pseudomorphic Pd film on W(100) | RPBE (remark: the same calculation in r2SCAN+rVV10 missed its lab check on wetting) | binding energy per atom of the first monolayer relative to free atoms (positive = bound) 4.31 eV | burial energy per atom of the first monolayer, below the substrate's top layer 2.52 eV
pseudomorphic V film on Pd(100) | rev-vdW-DF2 (remark: the same calculation in r2SCAN+rVV10 missed its lab check on wetting; the program warned about an electronic state) | binding energy per atom of the first monolayer relative to free atoms (positive = bound) 5.15 eV
pseudomorphic Ni film on Pd(110) | rev-vdW-DF2 (remark: the same calculation in r2SCAN+rVV10 missed its lab check on wetting; the program warned about an electronic state) | binding energy per atom of the first monolayer relative to free atoms (positive = bound) 4.69 eV
pseudomorphic Pt film on Fe(100) | DFT (PBEsol) (remark: the same calculation in r2SCAN+rVV10 missed its lab check on wetting; the program warned about an electronic state) | binding energy per atom of the first monolayer relative to free atoms (positive = bound) 7.12 eV | burial energy per atom of the first monolayer, below the substrate's top layer 0.45 eV
pseudomorphic Pt film on Pd(100) | rev-vdW-DF2 (remark: the same calculation in r2SCAN+rVV10 missed its lab check on wetting; the program warned about an electronic state) | binding energy per atom of the first monolayer relative to free atoms (positive = bound) 5.80 eV
pseudomorphic V film on Pt(111) | DFT (PBEsol) (remark: the same calculation in r2SCAN+rVV10 missed its lab check on wetting; the program warned about an electronic state) | binding energy per atom of the first monolayer relative to free atoms (positive = bound) 5.96 eV
pseudomorphic Pd overlayer on bare θ-TaN(0001)-Ta | RPBE (remark: the same calculation in r2SCAN+rVV10 missed its lab check on wetting) | binding energy per atom of the first monolayer relative to free atoms (positive = bound) 4.36 eV
vanadium film strained to the in-plane lattice constant of bare, tungsten-terminated WC(0001) | rev-vdW-DF2 (remark: the same calculation in r2SCAN+rVV10 missed its lab check on wetting; the program warned about an electronic state) | binding energy per atom of the first monolayer relative to free atoms (positive = bound) 5.18 eV
pseudomorphic Pd film on Ir(111) | RPBE (remark: the same calculation in r2SCAN+rVV10 missed its lab check on wetting) | binding energy per atom of the first monolayer relative to free atoms (positive = bound) 3.41 eV | burial energy per atom of the first monolayer, below the substrate's top layer 0.58 eV
pseudomorphic Pt film on Ag(110) | DFT (PBEsol) (remark: the same calculation in r2SCAN+rVV10 missed its lab check on wetting; the program warned about an electronic state) | binding energy per atom of the first monolayer relative to free atoms (positive = bound) 5.63 eV
pseudomorphic V on Re(0001) | DFT (PBEsol) (remark: the same calculation in r2SCAN+rVV10 missed its lab check on wetting; the program warned about an electronic state) | binding energy per atom of the first monolayer relative to free atoms (positive = bound) 5.90 eV
pseudomorphic Ni on Mo(100) | rev-vdW-DF2 (remark: the same calculation in r2SCAN+rVV10 missed its lab check on wetting; the program warned about an electronic state) | binding energy per atom of the first monolayer relative to free atoms (positive = bound) 5.31 eV
pseudomorphic Pt/ZrN(100) with a clean substrate surface | DFT (PBEsol) (remark: the same calculation in r2SCAN+rVV10 missed its lab check on wetting; the program warned about an electronic state; includes a change of the substrate itself) | binding energy per atom of the first monolayer relative to free atoms (positive = bound) 5.25 eV
pseudomorphic Ni on Ta(110) | rev-vdW-DF2 (remark: the same calculation in r2SCAN+rVV10 missed its lab check on wetting; the program warned about an electronic state) | binding energy per atom of the first monolayer relative to free atoms (positive = bound) 5.23 eV
pseudomorphic V film on Fe(110) | DFT (PBEsol) (remark: the same calculation in r2SCAN+rVV10 missed its lab check on wetting; the program warned about an electronic state) | binding energy per atom of the first monolayer relative to free atoms (positive = bound) 6.01 eV
pseudomorphic Pd on TiN(111), with a full layer of O in the places of the next N | r2SCAN+rVV10 (remark: this method missed its lab check on wetting; an idealized termination) | binding energy per atom of the first monolayer relative to free atoms (positive = bound) 2.98 eV
pseudomorphic Ni film on Cu(100) | rev-vdW-DF2 (remark: the same calculation in r2SCAN+rVV10 missed its lab check on wetting; the program warned about an electronic state) | binding energy per atom of the first monolayer relative to free atoms (positive = bound) 4.45 eV
pseudomorphic V on bare ZrN(100) | DFT (PBEsol) (remark: the same calculation in r2SCAN+rVV10 missed its lab check on wetting; the program warned about an electronic state) | binding energy per atom of the first monolayer relative to free atoms (positive = bound) 4.58 eV